Simulation summary

Cu4Si2S4TeSe in Cm
functional: PBEsol
formation energy: -0.4 eV/atom

Ti2Ru2CN in #44
functional: HSE06
remark: doubtful: it includes the strain energy of another functional's geometry
formation energy: -0.6 eV/atom

ZnAlGaO4 in #74
functional: MACE-MPA-0 (machine-learned potential)
formation energy: -2.3 eV/atom

MnSc2S2Se2 in #1
functional: r²SCAN
formation energy: -1.6 eV/atom

CsRbSF6 in #156
functional: r²SCAN
formation energy: -2.3 eV/atom

Pb2AlTaO6 in #225
functional: LDA
formation energy: -2.6 eV/atom

CaMg6Y in #187
functional: LDA
remark: doubtful: it includes the strain energy of another functional's geometry
formation energy: -0.1 eV/atom

Mo3S5Se in #146
functional: r2SCAN+rVV10
formation energy: -0.8 eV/atom

SrCo2Ga2 in #139
functional: r2SCAN-L
remark: doubtful: it includes the strain energy of another functional's geometry
formation energy: -0.2 eV/atom

D019 Ti3Sn in P63/mmc
functional: PET-OMat-S (machine-learned potential)
formation energy: -0.3 eV/atom

Y4Hf3ZrBi4 in #12
functional: optB86b-vdW
remark: doubtful: it includes the strain energy of another functional's geometry
formation energy: -0.5 eV/atom

Sc9Hf2Zr in Immm
functional: r²SCAN
formation energy: 0.1 eV/atom

TiOs2Sn in #225
functional: r²SCAN
formation energy: -0.3 eV/atom

MgZn3Ge2O8 in #166
functional: WC
formation energy: -1.9 eV/atom

Mg2CdZnO4 in #47
functional: RPA@r2SCAN
remark: doubtful: it includes the strain energy of another functional's geometry
formation energy: -2.2 eV/atom

B2CSe in #122
functional: r²SCAN
formation energy: 0.0 eV/atom

TiIr4Al5 in #123
functional: LDA
remark: doubtful: it includes the strain energy of another functional's geometry
formation energy: -0.9 eV/atom

PbCdSTe in #160
functional: PET-OMAD-S (machine-learned potential)
formation energy: -0.3 eV/atom

Ni4GaGe3 in #229
functional: PBEsol
formation energy: -0.2 eV/atom

Au2InScSe3S in #1
functional: r2SCAN+SOC
remark: doubtful: it includes the strain energy of another functional's geometry
formation energy: -0.7 eV/atom

Ca2Ge2PAs3 in #5
functional: PET-OMAD-S (machine-learned potential)
formation energy: -0.5 eV/atom

Sc2GeS in #194
functional: PBEsol
formation energy: -1.4 eV/atom

Ir4Ga3Ge in P4/mmm
functional: PBEsol
formation energy: -0.3 eV/atom

SnGe2SiTe8 in #81
functional: PBEsol
formation energy: 0.0 eV/atom